First-principles data

Si3N4 (P63/m), β-Si3N4-type structure, in biaxial tension in (11-20), equal strains in the plane, free along its normal
functional: r²SCAN
average biaxial true stress at 12% equibiaxial strain: 42.6 GPa
average biaxial true stress at 14% equibiaxial strain: 46.4 GPa
average biaxial true stress at 16% equibiaxial strain: 49.5 GPa